SG4 predicts that IrRh2Ni2Al5 [P4/mmm] has a DOS within ~0.2 eV of E_F of 0.425 states/eV per atom.
LDA predicts that Pb replacing Ta in anti-CdI2-type Ta2C (1 in 18) has a DOS within ~0.4 eV of E_F of 0.310 states/eV per atom.
r²SCAN predicts that Ir replacing vanadium in inverse trirutile WV2O6 (1 in 8) has a substitution energy of 5.12 eV.
HSE12 gives In5As2P2Sb [P1] (remark: doubtful: it includes the strain energy of another functional's geometry) a ΔH_mix relative to In5As4Sb (I-4) and In5P4Sb (I-4) of 1.466 meV/atom.
HSE12 predicts that MgTiIrAl (110) [F-43m] (4.4 Å film) has a VBM depth below vacuum of 4.39 eV.
LDA gives Sb replacing Bi in LiBaBi [P63/mmc] (1 in 8) (remark: doubtful: it includes the strain energy of another functional's geometry) a substitution energy of -0.23 eV.
rVV10 gives PtNiS4 [P-1] a DOS within ~0.4 eV of E_F of 0.363 states/eV per atom, a modulus of rigidity (Hill average) of 33.09 GPa, a Hill Young's modulus E_H of 83.32 GPa and an isotropic Poisson ratio (VRH) of 0.259.
r2SCAN+SOC predicts that PtAuCuIn (100) [I-4m2] (9.9 Å film) has a surface energy σ of 1.32 J/m2.
SevenNet-l3i5+D3(BJ) (machine-learned potential) gives ordered Hf0.5Zr0.5Se5 [Amm2] an E_f of -0.63 eV per atom.
PET-OMat-S (machine-learned potential) gives Bi substituting for Se in rock-salt MgSe [Fm-3m] (1 in 27) a substitution energy of 3.66 eV.
r²SCAN gives a neutral vacancy on the O sublattice (next to 2 Hf and 1 Ti) in HfTi2SiO8 [P2/m] (48-atom cell) a theoretical widest gap in the density of states around E_F of 1.769 eV and a theoretical E_gap (HOMO-LUMO) of 0.092 eV.
HSE06 predicts that MgZr2Ir3 [P4/mmm] has a DOS within ~0.4 eV of E_F of 0.377 states/eV per atom.
PET-OMat-S (machine-learned potential) gives SrYAuSe3 (010) [P21/m] (8.2 Å film) a surface energy σ of 0.41 J/m2.
PBEsol gives a neutral vacancy on the C sublattice in NpB2C [R-3m] (24-atom cell, from the pure elements) an E_f of 1.40 eV.
HSEsol gives Sc3Zn2In (110) [P4/mmm] (11.7 Å film) a DOS within ~0.2 eV of E_F of 0.633 states/eV per atom.
HSE06 predicts that Pt replacing Ru (next to 5 Ni, 3 Ru and 6 Si) in RuNiSi [P3m1] (16.7% Pt) has a DOS within ~0.4 eV of E_F of 0.367 states/eV per atom.